Calculated properties

| Compound | Space group | Method | Result |
|---|---|---|---|
| GaVMg$_{14}$ | Amm2, orthorhombic | r2SCAN | DOS near E$_F$ (about ±0.4 eV) 0.404 states/eV per atom; spin polarization around the Fermi energy 5.38 %; maximum local spin moment 2.855 μB |
| BiSb$_3$Sn$_4$O$_{14}$ | R$\bar{3}$m, rhombohedral | MACE-MPA-0+D3(BJ) (machine-learned potential) | volume 13.4 Å³/atom |